Computed values

## ScInO3 (space group R3c)
DFT (LDA) results
C33: 241.3 GPa
C44: 75.47 GPa
Poisson's ratio νH in the Hill approximation: 0.328
longitudinal sound speed in the polycrystalline material: 7.032 km/s
transverse sound velocity vt of the polycrystalline aggregate: 3.556 km/s
θD from the mean sound velocity: 520.3 K

## Zn3CdCl6Br2 (space group P3m1)
PBE+D3(BJ) results
C33: 22.45 GPa
C44: 5.05 GPa
max. Γ phonon freq. (computed cell): 258.1 1/cm

## TiRe2 (space group P6_3/mmc)
DFT-PBEsol results
C33: 415.4 GPa
C44: 63.14 GPa
max. Γ phonon freq. (computed cell): 281.0 1/cm
Poisson's ratio νH in the Hill approximation: 0.380
longitudinal sound speed in the polycrystalline material: 5.052 km/s
transverse sound velocity vt of the polycrystalline aggregate: 2.223 km/s

## GeBiSbTe4 (space group R3m)
DFT (LDA) results
C33: 55.12 GPa
C44: 37.51 GPa

## KRbSn2O3 (space group R-3m)
DFT-PBE results
C33: 33.23 GPa
C44: 13.21 GPa
max. Γ phonon freq. (computed cell): 656.9 1/cm
Poisson's ratio νH in the Hill approximation: 0.182
longitudinal sound speed in the polycrystalline material: 3.467 km/s
transverse sound velocity vt of the polycrystalline aggregate: 2.162 km/s

## K2Pb2Si2O7 (space group P-3)
DFT-PBE results
C33: 57.11 GPa
C44: 13.22 GPa
Poisson's ratio νH in the Hill approximation: 0.273
longitudinal sound speed in the polycrystalline material: 3.731 km/s
transverse sound velocity vt of the polycrystalline aggregate: 2.086 km/s
θD from the mean sound velocity: 267.8 K

## Pb4S2SeTe (space group R3m)
DFT-PBE results
C33: 69.33 GPa
C44: 40.00 GPa
Poisson's ratio νH in the Hill approximation: 0.258
longitudinal sound speed in the polycrystalline material: 3.294 km/s
transverse sound velocity vt of the polycrystalline aggregate: 1.881 km/s
θD from the mean sound velocity: 200.8 K

## AgCuAl2 (space group R3m)
DFT-PBE results
C33: 181.9 GPa
C44: 42.72 GPa
Poisson's ratio νH in the Hill approximation: 0.322
longitudinal sound speed in the polycrystalline material: 4.953 km/s
transverse sound velocity vt of the polycrystalline aggregate: 2.539 km/s
θD from the mean sound velocity: 338.9 K